Formula  Space group  Functional  Elastic-constant Debye temperature TD [K]  experimental value
YScCuIn  F-43m, no. 216  GGA-PBEsol  250.1  -
NaSnAs  P3m1, no. 156  HSE06  209.6  -
Pt2Pd2CoNi3  C2/m, no. 12  EAM (force field)  297.0  -
Cs2TeCl4Br2  I4/mmm, no. 139  WC  141.2  -
BaPbLu4O8  Amm2, no. 38  MACE-MPA-0 (machine-learned potential)  317.0  -
Ru10SiGe  C2/m, no. 12  PET-OMat-S (machine-learned potential)  392.7  -
PbHgSSe  P3m1, no. 156  GGA-PBEsol  152.9  -
PdSi2  Pnnm, no. 58  GGA-PBEsol  415.2  -
ScInN2  P-3m1  GGA-PBEsol  629.2  -
Li5AlO4  P2/m, no. 10  GGA-PBEsol  882.1  -
CaPd2AsP3  Imm2, no. 44  GGA-PBEsol  250.3  -
TaHf2Mo3Al2  C2  GGA-PBEsol  302.2  -
LaAuGe2  R-3m, no. 166  HSE06  218.3  -
CaLa2ZrO6  R3  GGA-PBEsol  422.2  -
SrAlInSnO6  R3, no. 146  GGA-PBEsol  481.1  -
RbHI2  I4/mcm, no. 140  GGA-PBEsol  115.2  -
Ga5P3As2  I-4m2, no. 119  r²SCAN  407.6  -
TaRh2Zn  I4/mmm, no. 139  GGA-PBEsol  361.5  -
YSi2TaO8  I-4m2, no. 119  GGA-PBEsol  620.6  -
GaS  Pnnm, no. 58  PET-OMAD-S (machine-learned potential)  274.8  GaS (hexagonal, P63/mmc): Debye temperature 215 K
ZrNiCuAl  P-6m2, no. 187  EAM (force field)  264.9  -
Y2Si3N6  C2/m, no. 12  GGA-PBEsol  627.2  -
TiTaPtAl5  Pmm2, no. 25  GGA-PBEsol  448.2  -
CaSrSTe  R3m, no. 160  GGA-PBEsol  284.7  -